We ran DFT (PBE) on Ga₃AlO₆ (R3, #146) and found that its mh* (harmonic average over directions) is 1.485 m0. We ran r2SCAN meta-GGA on GeBiSb3Se7 (P3m1) and found that its mh* (harmonic average over directions) is 0.223 m0. We ran optB88-vdW on WMoS2Se2 (Pm) and found that its mh* (harmonic average over directions) is 0.773 m0. We ran DFT-LDA on Zr2N2S (P63/mmc) (+3% uniaxial strain along [1-100]) and found that its mh* (harmonic average over directions) is 0.462 m0, its strain energy is 7.619 meV per atom and its uniaxial stress (tension positive) is 5.854 GPa. We ran DFT-LDA on Na2CaH2Cl2 (P4/mmm) and found that its mh* (harmonic average over directions) is 0.967 m0. When a nanosheet of PbSeO₃ (lead(II) selenite) (both in-plane lattice constants changed by -1.5%) is calculated with WC, the mh* (harmonic average over directions) is 2.336 m0. When hexagonal La2O3 (P-3m1) (-0.8% biaxial strain in the (0001) plane) is calculated with DFT (PBEsol) (remark: doubtful), the mh* (harmonic average over directions) is 1.633 m0. We ran r2SCAN meta-GGA on YAlIn₂N₄ (Pmm2, #25) (remark: doubtful) and found that its mh* (harmonic average over directions) is 0.531 m0. When AgBS₂ (I-42d, #122) is calculated with DFT (PBE), the mh* (harmonic average over directions) is 0.784 m0. When GeBi3SbS7 (P3m1) (-3% biaxial strain in the (0001) plane, other dimensions held) is calculated with rev-vdW-DF2, the mh* (harmonic average over directions) is 0.237 m0, the strain energy is 18.87 meV per atom and the average in-plane stress (tensile positive) is -4.190 GPa. When Al₆MoO₁₂ (R-3, #148) (shear strain of +3.38% between the [11-20] and [1-100] directions) is calculated with DFT (PBEsol) (remark: doubtful), the mh* (harmonic average over directions) is 0.983 m0. When WMoO₆ (P2₁, #4) is calculated with DFT (PBE), the mh* (harmonic average over directions) is 1.800 m0.